Computed values

Task: estimate the r²SCAN+rVV10 result for wurtzite AlN co-doped with Ca (16.7% of cation sites) and Zr (16.7% of cation sites) ((0001) thin film, +1% epitaxial strain, one Al32Ca8Zr8N48 SQS supercell, lowest unconstrained path found for ferroelectric switching of 48 f.u.).
Answer: volume per cation site (at the transition state) 24.63 Å³, c/a ratio (at the transition state) 1.529 and calculated band gap (at the transition state) 2.4 eV

Q: What does r²SCAN+rVV10 give for GaN (wurtzite), In content 16.7% of cation sites ((0001)-oriented film at -2% epitaxial strain, biaxial, one Ga40In8N48 special quasirandom structure, uniform switching through the hexagonal layered (h-BN-type) phase)?
A: The volume per cation site (at the transition state) is 24.48 Å³, the c/a ratio (at the transition state) is 1.772 and the calculated band gap (at the transition state) is 1.9 eV.

Q: What does r²SCAN+rVV10 give for NaCl-type GaN with Dy substituting 4.17% of the cations (fully relaxed Ga46Dy2N48 supercell, one special quasi-random structure)?
A: The volume per cation site is 19.16 Å³.

Task: estimate the r²SCAN+rVV10 result for polar orthorhombic (Pca21) Hf0.5Zr0.5O2 with Mg on 6.25% of the cation sites and Nb on 12.5% of the cation sites (stress-free, one quasi-random Hf13Zr13Nb4Mg2O64 cell, uniform polarization reversal with the polar and spacer layers swapping roles).
Answer: volume per cation site (at the transition state) 33.68 Å³ and calculated band gap (at the transition state) 3.1 eV

Task: estimate the r²SCAN+rVV10 result for the polar Pca2₁ phase of ZrO2 with 6.25 cat.% La and compensating vacancies on 1.56% of O sites (in-plane cell vectors of the polar phase's (001) plane scaled by -1% biaxial strain, own orientation of lowest energy, one special quasi-random Zr30La2O63 cell).
Answer: volume per cation site 34.11 Å³ and mean in-plane stress (positive if tensile) -4.2 GPa

Q: What does r²SCAN+rVV10 give for polar orthorhombic (Pca21) Hf0.5Zr0.5O2 with Eu on 12.5% of the cation sites and compensating vacancies on 3.12% of the O sites (stress-free, one quasi-random Hf14Zr14Eu4O62 cell, lowest unconstrained path found for polarization reversal in 32 formula units) (remark: 4f levels left out)?
A: The volume per cation site (at the transition state) is 34.67 Å³ and the calculated band gap (at the transition state) is 4.2 eV.

Task: estimate the r²SCAN+rVV10 result for the polar Pca2₁ phase of HfO2 with 6.25 cat.% Sc and compensating vacancies on 1.56% of O sites (ε = +1% (biaxial), (001) film, Hf30Sc2O63 SQS supercell, uniform P reversal, oxygen moving across the cation planes via a Pbcm structure).
Answer: volume per cation site (at the transition state) 32.74 Å³ and calculated band gap (at the transition state) 3.8 eV

Task: estimate the r²SCAN+rVV10 result for Ba/W co-substituted Pca2₁ HfO2 (Ba on 6.25% of cation sites, W on 6.25% of cation sites) (zero stress, one Hf28Ba2W2O64 SQS supercell, coherent switching path through the t-phase).
Answer: volume per cation site (at the transition state) 34.49 Å³ and calculated band gap (at the transition state) 3.1 eV